First-principles data

When the reaction Zr-O + HBr → Zr-Br + H-O of one molecule with one Zr-O bond in amorphous ZrO2 (at one 2.05 Å bond picked as typical, with the attacked Zr bonded to 7 O, and the leaving O to 3 Zr at angles of 98° and 140° to the bond) is calculated with r²SCAN+rVV10 (remark: this method missed its lab check on reaction energies; a learned potential made the glass; other bonds change too; the search is unsure in glasses with a metal; the molecule falls apart with no barrier; the attacked bond doesn't fully break; includes a lasting rearrangement of the glass), the reaction free energy ΔG (T = 25 °C, p = 1 bar for each gas) is 2.70 eV, the reaction free energy ΔG (T = 400 °C, p = 1 bar for each gas) is 3.34 eV and the reaction free energy ΔG (T = 900 °C, p = 1 bar for each gas) is 4.16 eV.
We ran r²SCAN on an O atom (bonded to 2 In and 2 Zn; 3.26 Å from the defect) at an O vacancy holding one H (charge -1; as H on metal; the missing O was bonded to 4 In; nearest metals In at 1.8 Å, In at 1.9 Å, In at 2.1 Å, In at 2.8 Å and Ga at 3.7 Å) in amorphous In-Ga-Zn-O (In:Ga:Zn = 5:1:3) (remark: not checked against measurements; a learned potential made the glass; it may ionize in a larger cell; metals trap two of the electrons, and in HSE06 such forms are almost never as stable as charge +1; without the cell's charged background, about 0.2 eV higher per unit of positive charge; with the core hole its sign may differ) and found that its O 1s XPS binding energy shift (initial-state approximation) referenced to the mean of all O sites in the defect-free film is -0.27 eV and its initial-state oxygen 1s core-electron binding energy minus that of the same atom without the defect is -0.20 eV.
We ran r²SCAN ΔSCF on r²SCAN+rVV10 geometries on a surface Si atom (bonded to H and 2 O, and to O of the adsorbate; 0.4 Å above the adsorbate-free surface's top heavy atom) beside adsorbed atomic O on α-cristobalite SiO₂(101) with surface Si-H at 4.9 per square nanometre (coverage 0.61 per nm²) (remark: its lab check passed, but had no case like this; at best metastable, as a reacted form is lower; a bond of the surface opens) and found that its Si 2p3/2 core-level binding energy (CLBE, from the surface's pre-adsorption vacuum level, aligned to one measured peak) is 108.06 eV, its Si 2p3/2 relative binding energy (substrate line set to zero) is -0.31 eV, its initial-state part of BE(Si 2p3/2) − BE(substrate Si 2p3/2) is -0.31 eV and its final-state term of ΔEB(Si 2p3/2) relative to the substrate peak is 0.00 eV.
When the Mn-O pair (Mn on Cu's site and interstitial O) in CuAl2 in I4/mcm (θ phase structure, 96-site supercell, 5.69 Å apart, sharing no host neighbours, O beside 4 Al) is calculated with r²SCAN (remark: not checked against measurements; the functionals find different magnetic states), the binding energy of the complex (positive if association is favoured) is -0.022 eV.
We ran optB88-vdW//rev-vdW-DF2 on HCOO adsorbed on Ir(211) precovered with 1.6 hfac per nm² (1.82 nm² cell, hfac: hexafluoroacetylacetonate) (remark: the same calculation in rev-vdW-DF2 missed its lab check on clean surfaces) and found that its formation energy referenced to gas-phase H₂O, CH₄ and H₂ is 0.32 eV.
We ran r²SCAN with HSE06 band edges on Na at the Al position in Al₈SbAs₇ in F4̄3m (an ordered alloy, on the 16e site with 4 As neighbours at a mean 2.48 Å, with the pure elements as reservoirs) (remark: not checked against measurements) and found that its defect formation enthalpy with the Fermi energy at midgap is 2.26 eV and its lowest-formation-energy charge state at midgap is -1 e.
When Pt on Si's site next to Sn on Si's site in diamond cubic Si in Fd-3m (charge -1, spin 1/2, about C1 symmetry, nucleus: Si with 4 Si at 2.31 to 2.36 Å, 3.88 Å from the atom with the most spin) is calculated with HSE06 (remark: sensitive to the k-mesh; the isotropic part lacks core polarization), the isotropic hyperfine interaction with the ²⁹Si nucleus is -27.1 MHz and the ²⁹Si anisotropic HFCC A_aniso (A∥ = A_iso + 2A_aniso) is -2.71 MHz.
We ran r²SCAN on Ag on Zn's site next to In on Zn's site in wurtzite ZnO in P63mc (in its lowest form at each charge) (remark: not checked against measurements) and found that its min eig(Pij), elastic dipole tensor, q = +1, EF − E_VBM = 0 (positive for expansion) is 11.4 eV, its intermediate principal value of the elastic dipole tensor (positive = expansive) for charge state +1, Fermi level at the VBM is 13.5 eV and its elastic dipole tensor, max. principal value (q = +1, EF at VBM, > 0 for expansion) is 17.9 eV.
We ran r²SCAN on r²SCAN+rVV10 geometries on a surface Hf atom (bonded to 6 O; 2.3 Å below the adsorbate-free surface's top heavy atom) beside intact adsorbed Hf(NEtMe)4 on (1̄11) face of monoclinic-phase HfO₂ hydroxylated to 2.3 terminal and 2.3 bridging OH nm⁻² with 2.3 coadsorbed H₂O nm⁻² (coverage 0.76 per nm²) (remark: at best metastable, as a reacted form is lower; a bond of the surface opens) and found that its Bader atomic charge q(Hf) in the electronic ground state is 2.61 e and its Bader charge of Hf with the core hole (hole charge included) is 2.75 e.
When an O atom (bonded to 3 In and 1 Zn; 2.65 Å from the defect) at an O vacancy with one H 3.4 Å away (charge -1; as H on metal; the missing O was bonded to 2 In, 1 Ga and 1 Zn; the metals nearest to the vacant site are In at 1.5 Å, In at 1.8 Å, In at 2.6 Å, In at 2.8 Å and Ga at 3.4 Å) in amorphous In-Ga-Zn oxide (In:Ga:Zn = 2:3:1) is calculated with r²SCAN (remark: not checked against measurements; a learned potential made the glass; metals trap two of the electrons, and in HSE06 such forms are almost never as stable as charge +1; without the cell's charged background, about 0.2 eV higher per unit of positive charge; with the core hole its sign may differ), the O 1s XPS binding energy shift (initial-state approximation) referenced to the mean of all O sites in the defect-free film is 0.07 eV and the initial-state oxygen 1s core-electron binding energy minus that of the same atom without the defect is 0.28 eV.
When single H atom on free-standing graphene, divacancy with 4 rim C → N substitutions is calculated with rev-vdW-DF2 on r²SCAN+rVV10 geometries (remark: barely checked against measurements), the energy released on binding the free atom at its most stable site is 3.97 eV, the deepest-site energy referenced to half the gas-phase H₂ energy, negative if favorable is -1.55 eV and the energy of the deepest site relative to adsorption on the pristine sheet is -3.03 eV.
When migration of the O interstitial in niobium diboride in P6/mmm is calculated with r²SCAN (remark: not checked against measurements; the real crystal is probably full of vacancies, unlike this ideal one), the energy barrier to diffusion parallel to the (001) plane uncorrected for zero-point vibrations is 0.97 eV and the (001) in-plane migration barrier with zero-point correction is 0.93 eV.
When the gas-phase dissociation Ge(hmds)(OH)⁻ → Ge(OH) + hmds⁻ (hmds: bis(trimethylsilyl)amido) is calculated with ωB97M-V//ωB97X-D3(BJ) (remark: not checked against measurements), the ΔE_diss(0 K) is 1.74 eV.
When the gas-phase oxidative-addition pathway from Pt(CH₂CHCH₂)₂ + CH₄ to PtH(CH₂CHCH₂)₂(CH₃) is calculated with ωB97X-D3(BJ) (remark: a species has a lower, rearranged form), the molar reaction entropy ΔrS at T = 298 K and p = 1 bar is -134.4 J/(mol K) and the ΔZPE_rxn is 6.3 kJ mol⁻¹.
We ran PBEsol ΔSCF on r²SCAN+rVV10 geometries on a C atom (in a molecule with no bond to the surface; bonded to 2 C and S) of intact adsorbed PhSH on hydroxylated α-Al2O3(0001), with 15.3 bridging OH per nm² (coverage 0.73 per nm²) (remark: not checked against measurements) and found that its core-level C 1s binding-energy shift (relative to C bonded to 2 C and S in gaseous PhSH) is -1.14 eV.
When the reaction SiHCl(g) + H* → SiH2Cl* (insertion in a surface bond) at a surface Si atom on H-terminated 3C-SiC(001)-(2×1) (1.52 nm² cell) is calculated with r²SCAN+rVV10 (remark: not checked against measurements), the binding energy before reaction (negative if bound) is -0.77 eV and the energy change on going from the separated reactants to the product is -2.25 eV.
We ran HSE06 on r²SCAN geometries on an O atom (bonded to 3 In and 1 Zn; 2.87 Å from the defect) at interstitial H (charge -1; as H on metal; nearest metals In at 1.9 Å, In at 2.0 Å, In at 2.8 Å, Zn at 3.0 Å and In at 3.2 Å) in a-In-Zn-O (cation ratio In:Zn = 5:1) (remark: such values missed their lab check; a learned potential made the glass; usually not the lowest form at this charge; includes a lasting rearrangement of the glass) and found that its NQCC C_Q for ¹⁷O is -1.39 MHz.
When the reaction Ta((CH3)3CN)(HN(CH3)2)(N(CH3)2)2(NH)* → Ta((CH3)3CN)(N(CH3)2)2(NH)* + HN(CH3)2* on N-terminated ε-TaN(10-11) is calculated with r²SCAN+rVV10//rev-vdW-DF2 (remark: the same calculation in rev-vdW-DF2 missed its lab check; only an estimate, as no saddle converged), the activation energy (Ea) relative to the adsorbed reactant state is 0.64 eV.
We ran r²SCAN-D4/SMD//B3LYP-D4 with 12 explicit outer waters on the displacement of 2 H₂O from aqueous [Ce(H₂O)₈]³⁺ by one C₆H₅O₃⁻ anion to form [Ce(C₆H₅O₃)(H₂O)₆]²⁺ (ligand, in any protonation state: maltolate) (remark: the same calculation in ωB97M-V/SMD missed its lab check; the method's mean absolute error on like measurements is 2.9 log units; Ce's f orbital was held fixed, which can move it by several kJ/mol) and found that its log stability constant (log₁₀ K) at 25 °C is 9.8.
When Co in an interstitial position in zinc-blende SiGe (an ordered alloy, charge +1, spin 1, about Td symmetry, nucleus: Co with 4 Si at 2.45 to 2.46 Å and 6 Ge at 2.80 to 2.81 Å, part of the defect and with the most spin) is calculated with HSE06 (remark: not checked against measurements), the e²Qq/h (⁵⁹Co) is 0.00 MHz.
We ran harmonic transition-state theory on r²SCAN+rVV10//rev-vdW-DF2 on the dissociation of adsorbed CH₃CH₂OH into adsorbed CH₃CHOH and H on O-precovered Mo(110) (10.7 O atoms per nm²) (1.12 nm² cell) (remark: the same calculation in rev-vdW-DF2 missed its lab check on clean surfaces' barriers; the layer has a lower arrangement that the search missed; any barrier to entering the layer is left out) and found that its log10 γ (reaction probability per gas-phase collision with the surface, no blocking by the layer, 300 °C) is -3.5.
We ran harmonic transition-state theory on rev-vdW-DF2 on CO loss from adsorbed Rh(hfac)(CO)₂, Rh(hfac)(CO)₂* → Rh(hfac)(CO)* + CO*, on Rh(211) at an B precoverage of 11.2 nm⁻² (1.78 nm² cell, hfac: hexafluoroacetylacetonate) (remark: this method missed its lab check on clean surfaces' barriers; may be too fast, as any rise to the separated fragments isn't counted) and found that its lg(k_fwd/s⁻¹) at 200 °C is 11.6, its lg(k_fwd/s⁻¹) at 300 °C is 11.9, its lg(k_fwd/s⁻¹) at 400 °C is 12.1 and its log10 of the reactive uptake coefficient per gas-surface collision at T = 300 °C is 0.0.
When an Al atom (bonded to 1 H at 1.78 Å, 3 O at 1.83 to 2.17 Å and 1 N at 1.91 Å; 1.9 Å from the defect's centre; 1.1 Å into the amorphous Al2O3 from the interface at the N face (000-1) of Al0.25Ga0.75N) at an O vacancy (charge 0; 1.7 Å into the amorphous Al2O3 from the interface at the N face (000-1) of Al0.25Ga0.75N) in a stack of Al2O3 on Al0.25Ga0.75N(0001) is calculated with PBEsol ΔSCF on HSE06 geometries (remark: atoms' shifts narrowly missed their lab check; one small model of the interface; the glass has partly ordered; atoms move off their sites; a bond of the stack has broken; the frozen core made Al's shifts 12% off in test molecules), the ΔBE (Al 2p, same atom, with defect minus without) is 0.32 eV, the Al 2p initial-state shift referenced to the same atom without the defect is 0.54 eV and the Al 2p chemical shift due to final-state effects, relative to the same atom in the defect-free system is -0.22 eV.
We ran HSE06 (partly with r²SCAN force constants) + T-matrix and Boltzmann transport on Se at the N position in β-silicon nitride in P6₃/m (2c (on the threefold axis) N site, charge -1, no free-carrier scattering, 1e20 defects/cm³, averaged over directions) (remark: the same calculation in r2SCAN missed its lab check on dopants that give free carriers; the defect's scattering is probably a little low; may not be converged in the phonon mesh; this method makes the pure crystal's conductivity far too high) and found that its lattice thermal conductivity (T = 300 K, boundary mean free path Λb = 20 nm) is 16.2 W/(m K), its lattice thermal conductivity (T = 300 K, boundary mean free path Λb = 100 nm) is 28.6 W/(m K) and its lattice thermal conductivity (T = 300 K, boundary mean free path Λb = 1000 nm) is 45.8 W/(m K).